{"compound": "As2Se3 (arsenic(III) selenide)", "space_group": "C2/m, no. 12", "system": "Cr replacing As, 4i site, CN = 6 (Se), mean d = 2.68 Å", "method": "r²SCAN+rVV10 with HSE06 band edges", "remark": "a further charge may be stable; this method missed its lab check", "only stable charge state [e]": 0.00}